crystal; space group; case; measured; method; remark; result
dibarium silicide(010) surface; Pnma, No. 62; -; -; GGA-PBE; -; E_surf 0.5 J m⁻²
YScO2Te; Cmmm; -; -; HSE; -; V/N 18 Å³/atom
magnesium-doped GaP with a dopant concentration of 10^18.1 cm⁻³, annealed at 500 °C after growth at 1000 °C, an anion share of 0.8 and a hydrogen partial pressure of 10^−2 bar; -; -; -; our DFT code (r²SCAN); in holes, at the solubility limit; base-10 logarithm of the doping limit per cm³ 19.35
LiCaAu; F-43m; (210) surface; -; r²SCAN; perhaps lowered by a distortion; E_surf 0.6 J m⁻²
Pt-terminated Pt/Os bilayer on Pd(111) at 150 °C and an imposed strain ε = −1%; -; -; -; RPBE harmonic vibrations; -; "ν_M–CO (atop) 470 cm^-1; C–O stretch frequency of on-top CO 2066 cm^-1"
CaICl; P4/nmm; -; -; r²SCAN; -; magnetic moment per atom 0.0 μ_B/atom
PrCo2B2; I4/mmm; (001) surface; -; RPBE; -; "CH3 adsorption energy (RPBE) 0.52 eV; RPBE adsorption energy of C relative to that of CH3 1.98 eV"
BaGa2SiTe6; C2; no spin; -; r²SCAN+rVV10; -; formation enthalpy -0.6 eV per atom
palladium ditelluride; P-3m1, No. 164; -; formation enthalpy -75.75 kJ/mol (298.15 K, solution calorimetry); vdW-DF-cx; -; formation enthalpy -0.3 eV per atom
Si: the Si(001) surface with 1 B, 1 Cl and 3 H added, and 1 Si removed, structure c5c66f; -; -; -; our DFT code (PBEsol); -; net change in energy since the start -3.10 eV
NbOCl2F; P-1, No. 2; -; -; r²SCAN+rVV10; -; V/N 21 Å³/atom
CaMg2Bi2; P-3m1; -; -; HSE; -; calculated VBM–CBM gap 1.1 eV
CdCs2Br6; P2/m, No. 10; -; -; DD-r²SCANH with spin-orbit coupling; -; calculated VBM–CBM gap 3.4 eV
PtIrSi(210) surface; Pnma, No. 62; -; -; r²SCAN; -; E_surf 2.3 J m⁻²
PbCs2B6O12; P-3, No. 147; -; -; r²SCAN+rVV10; -; V/N 15 Å³/atom
Ba3Pd8; P-4m2; -; -; r²SCAN; -; "crystal density 8.56 g cm⁻³; cohesion energy 4.03 eV per atom; electronic DOS g(E_F) 0.539 per eV per atom"
Ru2-capped Co3 on Cu; -; -; -; GGA-PBEsol; -; combined strain energy of the magnetic and cap layers 1.95 J m⁻²
thulium pyrogermanate; C2/m, No. 12; -; -; r²SCAN; -; crystal density 6.61 g cm⁻³
zinc-doped GaSe with a dopant concentration of 10^17.75 cm⁻³, grown at 650 °C and anion share 1; -; -; -; VASP (PBEsol with hybrid band edges); -; "base-10 logarithm of the hole concentration per cm³ 15.94; acceptor transition level relative to the VBM 0.239 eV; dopant supersaturation 0.259 eV"
RhAuCs2Cl6; P-3m1, No. 164; -; -; r²SCAN; -; calculated VBM–CBM gap 1.2 eV
LiSiS; P-3m1; -; -; r²SCAN, with faces that a learned potential relaxed and DFT didn't; -; 5 nm particle formation energy from slabs optimized with a machine learning potential rather than DFT -0.815 eV per atom
Ag4Nd3Si4(121) surface; Immm, No. 71; -; -; r²SCAN; -; r2SCAN energy change on adsorption of H2 without dissociation -0.18 eV
PbBiO2Br; Cmcm; (010) surface; -; HSE06, with the vacuum from r²SCAN+rVV10; -; "ionization potential from the HSE06 hybrid functional 6.99 eV; hybrid-functional (HSE06) electron affinity at the most stable facet 4.26 eV"
pentalithium aluminate; Pmmn, No. 59; -; -; r²SCAN; -; formation enthalpy -2.4 eV per atom